GaAg$_{2}$Ca (Pnma), (100) facet, 3.9 Å slab
functional: DFT-PBEsol
vacuum work function: 2.86 eV

SnPt$_{2}$Ca$_{2}$ (Immm), (100) facet, 4.4 Å slab
functional: DFT (r2SCAN)
vacuum work function: 3.27 eV